According to r2SCAN meta-GGA, Hf12Al4C9 (P-31m) has a heat of formation of -0.84 eV atom⁻¹. According to r²SCAN+U, NiAcF6 (P-1, triclinic) has a heat of formation of -3.23 eV atom⁻¹. At the r²SCAN+rVV10 level, Hf4C3Sb2 (P-3m1, trigonal) shows a heat of formation of -0.91 eV atom⁻¹. According to r2SCAN meta-GGA, SnMgTlCsO4 (R3c, rhombohedral) has a heat of formation of -1.80 eV atom⁻¹. At the r2SCAN meta-GGA level, Mo3Sc (P4/nmm, tetragonal) shows a heat of formation of 0.01 eV atom⁻¹. At the r2SCAN meta-GGA level, AgTiTaO5 (C2/m) shows a heat of formation of -2.62 eV atom⁻¹. According to r²SCAN+rVV10, Cu3Ag3Cs2Ge8Si6S24 (P2, monoclinic) has a heat of formation of -0.62 eV atom⁻¹. At the HSEsol level, Mo16Mg8O55Te (P1, triclinic) shows a heat of formation of -2.13 eV atom⁻¹. At the r2SCAN meta-GGA level, ZnMgSiO4 (Pnma, orthorhombic) shows a heat of formation of -2.64 eV atom⁻¹. According to r2SCAN meta-GGA, Pb2AlZr4N2 (R3m, rhombohedral) has a heat of formation of -0.99 eV atom⁻¹. According to r2SCAN meta-GGA, Ta3NaN4 (Pnnm, orthorhombic) (spin polarisation off) has a heat of formation of -1.20 eV atom⁻¹. At the r2SCAN meta-GGA level, PtYAsO6 (P-31c, trigonal) shows a heat of formation of -1.91 eV atom⁻¹. According to r²SCAN+rVV10, NbLiSeS (P63mc, hexagonal) has a heat of formation of -1.38 eV atom⁻¹. At the r²SCAN+rVV10 level, CsAsSeS5 (P1, triclinic) shows a heat of formation of -0.40 eV atom⁻¹. According to r2SCAN meta-GGA, GeSi9 (P-4, tetragonal) has a heat of formation of 0.00 eV atom⁻¹. According to r²SCAN+rVV10, Al14Sb17 (R3m, rhombohedral) has a heat of formation of -0.18 eV atom⁻¹. According to r2SCAN meta-GGA, WCo2N3 (Cm, monoclinic) has a heat of formation of -0.09 eV atom⁻¹. At the r2SCAN meta-GGA level, Sn3HfO8 (Cmmm, orthorhombic) shows a heat of formation of -2.33 eV atom⁻¹. At the r²SCAN+rVV10 level, CaFe2O4-type La2BaO4 shows a heat of formation of -3.49 eV atom⁻¹. According to r2SCAN meta-GGA, Cu27Se16 (P2) has a heat of formation of -0.15 eV atom⁻¹. According to r²SCAN+rVV10, Ta2AlCS2 (P63/mmc, hexagonal) has a heat of formation of -0.76 eV atom⁻¹. According to r²SCAN+rVV10, CoS2 (P42/nmc, tetragonal) has a heat of formation of -0.02 eV atom⁻¹. Measurements on CoS2 (Pa-3) find a formation enthalpy of -142 kJ/mol, or -0.491 eV/atom. At the r2SCAN meta-GGA level, CrBa3N3 (P63/m, hexagonal) shows a heat of formation of -0.94 eV atom⁻¹. At the r²SCAN+rVV10 level, BaCO3·H2O (Ama2) shows a heat of formation of -1.90 eV atom⁻¹.